Sc3RuAl3Sn2 [P-62m], (10-10) surface, 18.0 Å film; HISS (remark: doubtful: it includes the strain energy of another functional's geometry); E_surf 1.2 J/m2